DFT results

At the harmonic transition-state theory on rev-vdW-DF2 level, the reaction (CH3)2NNH2* → N(CH3)2* + NH2* on Rh(111) precovered with 1.9 (Cp) per nm² (1.57 nm² cell) (remark: this method missed its lab check on clean surfaces' barriers; any barrier to entering the layer is left out; may be too fast, as any rise to the separated fragments isn't counted) shows a log10 of the reaction probability per collision from the gas (300 °C, if the layer doesn't block it) of 0.0.
At the r2SCAN+rVV10 level, a shorted MIM capacitor with a wurtzite Al<sub>0.67</sub>Sc<sub>0.33</sub>N(0001) dielectric and Pt(111) electrodes (8 cation planes thick, ordered alloy with zigzag chains of the rarer cation, fcc Pt strained to fit the film, abrupt single-domain model, with Sc in place of all the outermost cations at its top interface, polarized away from the top interface, at the interface that the polarization points away from) (remark: not checked against measurements) shows an areal density of contacts from the film's N to the electrode's Pt of 14.5 per nm², a shortest length of contacts from the film's N to the electrode's Pt of 2.06 Å, a mean length of contacts from the film's N to the electrode's Pt of 2.11 Å, an areal density of contacts from the film's Sc to the electrode's Pt of 36.2 per nm², a shortest length of contacts from the film's Sc to the electrode's Pt of 2.76 Å and a mean length of contacts from the film's Sc to the electrode's Pt of 3.25 Å.
According to PBEsol ΔSCF on r2SCAN+rVV10 geometries, a surface Zr atom (bonded to 6 O, and to O of the adsorbate; 1.1 Å below the adsorbate-free surface's top heavy atom) beside the adsorbed product of the step O-Hf(NEtMe)3* + H2O → O-Hf(NEtMe)2(OH)* + HNEtMe (earlier: Hf(NEtMe)4 binds at O-H and loses NEtMe as HNEtMe) on hydroxylated m-ZrO<sub>2</sub>(001) slab with 7.5 bridge-bonded OH per nm² of surface (surface coverage 0.93 nm⁻²) (remark: its lab check passed, but had no case like this; its calibration, in a metal, may not carry over; the product may have lower forms; less sure for a transition metal in a compound) has a core-level Zr 3d5/2 binding energy (from the vacuum level of the adsorbate-free surface, calibrated to one measured line) of 186.16 eV.
According to PBEsol on HSE06 geometries, Cd on C's site in C [Fd-3m] (charge 0, spin 1, about C3v symmetry, nucleus: C with 4 C at 1.50 to 1.57 Å, 1.5 Å from the atom with the most spin, mean of 6 alike) has an isotropic ¹³C hyperfine coupling a of -4.94 MHz, an axial ¹³C hyperfine coupling b (A∥ = a + 2b) of 1.01 MHz and a net spin on the atom (in its Voronoi cell) of 0.015 electrons.
According to r2SCAN, Cr impurity in ZrC [Fm-3m, No. 225] (chemical-potential range limited by precipitation of the pure elements or by vacancies forming spontaneously, without other compounds as competing phases) (remark: not checked against measurements) has an equilibrium activation energy of diffusion as an interstitial, from its most stable site (Zr-rich) of 5.01 eV and an equilibrium activation energy of diffusion as an interstitial, from its most stable site (C-rich) of 6.16 eV.
At the HSE06 on r2SCAN+rVV10 geometries level, wurtzite ZnO co-doped with Na (4.17% of cation sites) and B (4.17% of cation sites) (zero external stress, random alloy modelled by one Zn<sub>44</sub>Na<sub>2</sub>B<sub>2</sub>O<sub>48</sub> SQS) (remark: this method missed its lab check) shows a calculated band gap (counting any defect levels) of 2.56 eV.
According to rev-vdW-DF2//r2SCAN+rVV10, the etch step (*As)2(*AsH)InBr → the surface without it + InBr(g) (InBr leaving; once the site has reacted with 1 HBr) on bare InAs(110) (1.57 nm² cell) (remark: not checked against measurements; the products lie above the transition state; the saddle covers only part of the step) has an activation barrier of 1.71 eV and an overall barrier (largest rise from any state to a later one, desorption included) of 1.94 eV.
According to PBE0-D3(BJ)/SMD//B3LYP-D4, wet-chemical oxidation of the Si-Si bond in the SiGe model cluster SiF<sub>3</sub>-Si(GeH<sub>3</sub>)<sub>3</sub> by aqueous peracetic acid (3 additional explicit water molecules, 1 M etchant, stepwise oxidation) (remark: this method missed its lab check) has a Gibbs energy barrier at 25 °C (largest rise from the reactants or any minimum reached first) of 41.8 kJ/mol and a log10 of the Eyring rate per bond in s⁻¹ (25 °C, 1 mol/L of etchant) of 5.5.
According to ωB97M-V//r2SCAN+rVV10, the reaction MgCl2(THF)* + THF(g) → MgCl2(THF)2* at a top Mg atom (originally bonded to 5 O) on MgO(100) at zero adsorbate coverage (A = 1.41 nm² per surface cell) (remark: not checked against measurements; a state may be metastable) has a reaction energy of the ligand's uptake of -0.46 eV.
At the RPBE//rev-vdW-DF2 level, Si<sub>3</sub>H<sub>8</sub>* dissociation to SiH<sub>3</sub>SiHSiH<sub>3</sub>* + H* on the (111) face of Si-terminated NiSi<sub>2</sub> carrying 5.2 CH<sub>2</sub>CHCH<sub>2</sub> per nm² (lateral cell area: 1.15 nm²) (remark: the surface itself rearranges; the layer has a lower arrangement that the search missed; the layer rearranges into a lower form than its reference; the search may have missed a lower arrangement of the layer; the barrier may be too low, as DFT didn't follow the whole path; the reactant is unbound in this method, so this means little) shows an activation barrier from the adsorbed reactant of 1.92 eV.
At the HSE06 level, a F dopant on an As site in ordered AlSb<sub>0.5</sub>As<sub>0.5</sub> [P-4m2, No. 115] (ordered phase of the alloy) (remark: a further charge may be stable) shows a highest stable charge of 2 e and a lowest stable charge of 0.00 e.
According to LDA, Tb-doped monoclinic ZrO<sub>2</sub> (P21/c) with Tb on 12.5% of cation sites and charge-compensating vacancies on 3.12% of O sites (zero external stress, random alloy modelled by one Zr<sub>28</sub>Tb<sub>4</sub>O<sub>62</sub> SQS) (remark: not checked against measurements; a more distorted form of the stress-free polar phase is lower) has an energy relative to the polar Pca21 phase of -28.6 meV per formula unit.
At the ωB97X-D3(BJ) level, the gas-phase reaction Hf(CH3O)3Cp + Si(OH)3(Si(OH)3) → Hf(Si(OH)3)(CH3O)2Cp + Si(OH)3(OCH3) (second reactant: a molecular model of an oxygen vacancy, which is an Si-Si bond; surface modeled: silica) shows a reaction entropy at 298 K and 1 bar of 6.2 J/(mol K) and a zero-point contribution to the reaction enthalpy of 2.5 kJ/mol.
At the r2SCAN + T-matrix level, a Ni dopant on a Si site in β-SiC (defect charge of +2) (remark: not checked against measurements; the defect's scattering is probably a little low; a charged defect's resonance can depend on the cell's size) shows a lowest resonant phonon-scattering frequency (sharp or broad, from the scattering phase shifts) of 6.4 THz.
At the r2SCAN molecular dynamics level, the recoil ejection of S from the surface of S-modified Cu(111) (6.1 S nm⁻² added to the bare surface) (primary knock-on atom S in the topmost position, 3 S–Cu bonds to the slab, directed along the normal toward vacuum, 0.66 nm² cell, 0 K) (remark: this method missed its lab check on differences between elements' cohesive energies; from the kinematics of one elastic head-on hit from behind, so not a sputtering threshold) shows a minimum He ion energy to give the threshold recoil of 11.8 eV, a minimum Ne ion energy to give the threshold recoil of 4.90 eV, a minimum Ar ion energy to give the threshold recoil of 4.70 eV, a minimum Kr ion energy to give the threshold recoil of 5.80 eV, a minimum Xe ion energy to give the threshold recoil of 7.36 eV and a minimum electron energy to give the threshold recoil of 63.9 keV.
At the r2SCAN level, an O atom (bonded to 3 In; 3.52 Å from the defect) at an O vacancy (charge +2; the missing O was bonded to 2 In and 1 Zn; nearest metals Zn at 2.3 Å, In at 2.3 Å, In at 2.5 Å, Zn at 3.0 Å and Zn at 3.1 Å) in amorphous In-Zn mixed oxide with a molar In-to-Zn ratio of 5:1 (remark: such values missed their lab check; a learned potential made the glass) shows a quadrupole coupling C_Q of ¹⁷O of 4.97 MHz and a field-gradient asymmetry η of 0.60.